Calculated properties

We ran r²SCAN on the Ge$_{\mathrm{As}}$ defect (next to 1 As, 2 Co and 1 Fe) in FeCoAs$_4$ (P2/m) (1 in 16) (remark: doubtful) and found that its spin polarization P close to the Fermi level is 12.87 %, its M$_{tot}$ per cell is 3 μ_B and its maximum local spin moment is 0.897 μ_B.
We ran r²SCAN+D3(BJ) on Ta$_3$NbSeS$_{11}$ (Pm) and found that its density is 5.870 g/cm3, its average nearest-neighbor distance is 2.451 angstrom, its lattice parameter a is 9.441 angstrom, its b-axis lattice constant is 3.384 angstrom, its length of lattice vector c is 9.837 angstrom and its ∠(a, c) of the conventional cell is 106.1 deg.